Simulation summary

With r²SCAN+rVV10//rev-vdW-DF2, we obtain for the reaction Al(CH3CH(CH2)CH3)I2* → Al(CH3CH(CH2)CH3)I* + I* on Al/Cu-terminated η2-CuAl(001) (axes b < c < a) (remark: this method puts whole depositions too far uphill) an energy change of the surface reaction, each species adsorbed on its own of 0.34 eV. With r²SCAN+rVV10, we obtain for the reaction Al-O + HBr → Al-Br + H-O of one molecule with one Al-O bond in amorphous Al3O3N (at one 1.74 Å bond picked for a low transition state, with the attacked Al bonded to 2 O and 2 N, and the leaving O to 3 Al at angles of 90° and 124° to the bond) (remark: this method missed its lab check on reaction energies; a learned potential made the glass; other bonds change too; the search is unsure in glasses with a metal; the molecule falls apart with no barrier; the attacked bond doesn't fully break) a ΔEr with respect to the isolated gas molecule and the empty glass host (exothermic if < 0) of 1.02 eV. Calculations on the reaction O-H* + ZnEt2 → O-ZnEt* + C2H6 (first ligand exchange) on hydroxylated ZrO2(-111) of the monoclinic phase, with 4.5 bridging OH groups per nm² (in-plane supercell area of 1.33 nm²) with RPBE//r²SCAN+rVV10 (remark: not checked against measurements) yield a reaction energy with reactants and products at infinite separation of -0.57 eV, an energy of the separated products relative to the separated reactants for the best site identified of -0.67 eV, a reaction energy from isolated reactants to adsorbed products (before desorption) of -0.41 eV and a desorption energy of the gas-phase product of -0.17 eV. With RPBE//rev-vdW-DF2, we obtain for the reaction SiBr2Cl* → SiBr2* + Cl* on Sc/Si-terminated ScSi(010) (axes c < a < b) (remark: not checked against measurements) an energy change of the surface reaction, each species adsorbed on its own of -1.23 eV. With HSE06-D3(BJ)//r²SCAN+rVV10, we obtain for the reaction Cl* + H* → HCl(g) (recombinative desorption) at two top atoms that face each other across a trough (Al-Cl and Sb-H) on otherwise uncovered (110) surface of AlSb (A = 1.61 nm² per surface cell) (remark: not checked against measurements) an energy change of reaction, final state = separated products of 1.39 eV. With rev-vdW-DF2, we obtain for the reaction TiI4* + SiCl3* → TiI3* + SiCl3I* on Si/Ti-terminated Ti5Si3(0001) (remark: this method puts whole depositions too far uphill; the program warned about an electronic state) an energy change of the surface reaction, each species adsorbed on its own of 0.30 eV. With r²SCAN+rVV10//rev-vdW-DF2, we obtain for *SiFI2 → *SiFI + *I on the Co/Si-terminated CoSi2(110) facet (remark: not checked against measurements) an energy change of the surface reaction, each species adsorbed on its own of -0.32 eV. Calculations on the etch step *Ga + *NH2 + HBr(g) → *Ga-Br + NH3(g) (HBr turning NH2 into NH3; once the site has reacted with 1 HBr) on GaN(10-10) with all top-layer Ga and N atoms singly terminated by OH and H, respectively (simulation cell of 0.99 nm²) with HSE06-D3(BJ)//r²SCAN+rVV10 (remark: not checked against measurements; other bonds change too) yield a ΔE_rxn with reactants and products at infinite separation of 0.02 eV and an overall reaction energy at the best site identified (reactants and products both separated) of 0.06 eV. With rev-vdW-DF2, we obtain for the step CH2CH* → CH2* + CH* on the θ phase of CuAl2, (101) facet, Al/Cu-terminated (remark: not checked against measurements) an energy change of the surface reaction, each species adsorbed on its own of 0.68 eV. With r²SCAN+rVV10//rev-vdW-DF2, we obtain for the reaction Ni(tmeda)Cl2* + Al(N(CH3)2)2* → Ni(tmeda)Cl* + Al(N(CH3)2)2Cl* on Al-terminated Ni2Al3(10-11) (tmeda: tetramethylethylenediamine) (remark: this method puts whole depositions too far uphill) an energy change of the surface reaction, each species adsorbed on its own of -0.96 eV. With RPBE//rev-vdW-DF2, we obtain for CH3CH(CH3)N_ads → CH3C(CH3)N_ads + H_ads on aluminum-terminated NiAl(100) (remark: not checked against measurements) an energy change of the surface reaction, each species adsorbed on its own of -0.45 eV. Calculations on the reaction Rh(PF3)* → Rh* + PF3* on Rh(100) with optB88-vdW//rev-vdW-DF2 (remark: this method puts whole depositions too far uphill; a ligand is bound by another atom than usual) yield an energy change of the surface reaction, each species adsorbed on its own of -0.16 eV. With optB88-vdW//rev-vdW-DF2, we obtain for the reaction Al(N(CH3)2)2* + RuF5* → Al(N(CH3)2)2F* + RuF4* on Al/Ru-terminated RuAl(110) (remark: this method puts whole depositions too far uphill) an energy change of the surface reaction, each species adsorbed on its own of -2.19 eV. Calculations on the etch step (*N)Si(OH)3 + H2O(g) + NH3(g) → *NH + NH3(g) + Si(OH)4(g) (H2O breaking the last Si-N back bond, with NH3 as the proton's relay; once the site has reacted with 2 H2O) on β-Si3N4(0001) with 6.0 NH2 and 6.0 NH per nm² (1.50 nm² cell) with ωB97M-V//r²SCAN+rVV10 (remark: not checked against measurements) yield a ΔE (separated reactants → separated products) of -0.08 eV. With rev-vdW-DF2, we obtain for the reaction Co(tmeda)(C2H5)Cl* → Co(tmeda)Cl* + C2H5* on Co(0001) (tmeda: tetramethylethylenediamine) (remark: this method puts whole depositions too far uphill; a pose with a barely broken bond is lower) an energy change of the surface reaction, each species adsorbed on its own of -0.85 eV. Calculations on the reaction Si-OH + H2S → Si-SH + H2O of one molecule with one Si-OH bond in amorphous SiO2 with one OH group to six Si (modelled as Si36O75H6) (at one 1.61 Å bond picked for a low transition state, with the attacked Si bonded to 4 O, and the leaving O to 1 H and 1 Si at an angle of 119° to the bond) with rev-vdW-DF2 on r²SCAN+rVV10 geometries (remark: the same calculation in r2SCAN+rVV10 missed its lab check on reaction energies; the glass is a bond-switching model) yield a net reaction energy (zero at infinitely separated molecule and glass, byproduct evolved as free gas, exothermic negative) of 0.57 eV.